Calculations on In(Ti) in tetragonal BaTiO3 (space group P4mm) with r2SCAN (remark: the perfect host is probably unstable at 0 K) yield a distance from the In atom to its nearest neighbour, O (charge -1) of 2.11 Å and a displacement of the In atom from the lattice site (charge -1) of 0.09 Å.